| Compound | Theory | Remark | Migration barrier of the pair of substitutional Ar and a vacancy on Ru sites [eV] |
|---|---|---|---|
| bulk diffusion of Ar in Ru | DFT (r2SCAN) | this method missed its lab check | 3.10 |